[PBE] 3C-Ag, (1 1 1) surface plane, film thickness 7.0 Å: D(E) averaged from about 0.2 eV below to about 0.2 eV above EF = 0.300 states/eV per atom
[LDA] Mo2Nb2W (R-3m, rhombohedral), (0001) surface plane, film thickness 9.2 Å: computed band gap = 0.0 eV
[PET-MAD-S 1.6 (machine-learned potential)] Pb5SeTe4 (C2/m): G_VRH = 20.30 GPa, aggregate Young's modulus Y (VRH) = 52.05 GPa, Poisson's ratio (Hill) = 0.282, polycrystalline longitudinal sound velocity = 2.903 km/s, polycrystalline transverse sound velocity = 1.599 km/s, θD^el = 163.8 K
[PBEsol] Ga2InN6Sc3 (Cm, monoclinic): calculated density = 6.049 g/cm3, mean nearest-neighbour distance = 2.172 Å, length of lattice vector a = 16.10 Å, b-axis length = 3.140 Å, unit cell dimension c = 5.448 Å, angle between the a and c axes of the conventional cell = 109.4 °
[PBEsol] Co3Pt (Pm-3m), (111) surface, 4.2 Å film: mean nearest-neighbour distance = 2.416 Å, slab thickness between the outermost nuclei = 2.087 Å, minimum nearest-neighbour distance = 2.380 Å
[LDA] bcc Nb: D(E) averaged from about 0.4 eV below to about 0.4 eV above EF = 1.320 states/eV per atom
[SevenNet-l3i5+D3(BJ) (machine-learned potential)] wurtzite InN, (10-10) surface plane, film thickness 12.3 Å: E_surf = 1.5 J/m²
[r2SCAN+D3(BJ)] ordered Hf0.5Zr0.5S2 (C2/m, monoclinic), two-dimensional crystal, 1 monolayer: VBM depth below vacuum = 6.7 eV